First-principles data

Q: What does RPBE//r2SCAN+rVV10 give for the reaction HfI* + Cl* + HI(g) → HfI2* + HCl(g) at a top Hf atom (originally bonded to 4 O and 3 Cl) on chlorine-terminated m-HfO₂(-111) with a Cl surface density of 9.2 nm⁻² (periodic surface cell, 1.31 nm² in area) (remark: not checked against measurements; includes the strain of a crowded layer; may include a rearrangement of the surface)?
A: The reaction energy of ligand uptake is 0.24 eV.

Q: What does RPBE//r2SCAN+rVV10 give for the reaction Ga(CH3COO)* + F* + CH3COOH(g) → Ga(CH3COO)2* + HF(g) at a top Ga atom (originally bonded to 3 F and 2 O) on F-terminated β-Ga₂O₃(010) (11.6 F/nm²) (periodic surface cell, 1.37 nm² in area) (remark: not checked against measurements; a state may be metastable; the surface is metastable, as it has a lower form)?
A: The reaction energy of ligand uptake is 0.04 eV.

Q: What does r2SCAN+rVV10 give for the reaction Al* + NH3(g) → Al(NH3)* at a top Al atom (originally bonded to 5 F) on α-AlF3(11-20) (1.39 nm² cell) (remark: not checked against measurements)?
A: The reaction energy of ligand uptake is -2.22 eV.

Task: estimate the rev-vdW-DF2//r2SCAN+rVV10 result for the reaction ZrBr2* + F* + HBr(g) → ZrBr3* + HF(g) at a top Zr atom (originally bonded to 6 F) on β-ZrF₄ (100) facet (periodic surface cell, 1.54 nm² in area) (remark: not checked against measurements; a state may be metastable).
Answer: reaction energy of ligand uptake 0.66 eV

Task: estimate the rev-vdW-DF2//r2SCAN+rVV10 result for the reaction Al(dmae)* + F* + Hdmae(g) → Al(dmae)2* + HF(g) (dmae = 2-dimethylaminoethoxide) at a top Al atom (originally bonded to 3 O and 3 F) on F-terminated α-Al₂O₃(0001) (15.3 F/nm²) (periodic surface cell, 1.37 nm² in area) (remark: not checked against measurements; a state may be metastable).
Answer: reaction energy of ligand uptake 0.52 eV

Q: What does ωB97M-V//r2SCAN+rVV10 give for the reaction Zn* + iPrOH(g) → Zn(OiPr)* + H* (on O) at a top Zn atom (originally bonded to 3 O) on unmodified (10-10) surface of B4-type (wurtzite) ZnO (periodic surface cell, 1.34 nm² in area) (remark: not checked against measurements)?
A: The reaction energy of ligand uptake is -1.52 eV.

Q: What does RPBE//r2SCAN+rVV10 give for the reaction Hf* + F* + Zn(C2H5)2(g) → Hf(C2H5)* + ZnF(C2H5)(g) at a top Hf atom (originally bonded to 6 F) on amorphous HfF4 (1.39 nm² cell) (remark: not checked against measurements; one site of one small amorphous model)?
A: The reaction energy of ligand uptake is 1.08 eV.

Q: What does r2SCAN+rVV10 give for the reaction In* + F* + HI(g) → InI* + HF(g) at a top In atom (originally bonded to 3 O and 3 F) on fluorinated bixbyite In2O3(111), with 3.4 F per nm² (1.78 nm² cell) (remark: not checked against measurements)?
A: The reaction energy of ligand uptake is -0.63 eV.

Q: What does rev-vdW-DF2//r2SCAN+rVV10 give for the reaction Zr(OCH3)* + F* + Si(CH3)3(OCH3)(g) → Zr(OCH3)2* + SiF(CH3)3(g) at a top Zr atom (originally bonded to 6 F) on β-ZrF₄ (-111) facet (periodic surface cell, 1.80 nm² in area) (remark: not checked against measurements)?
A: The reaction energy of ligand uptake is -0.20 eV.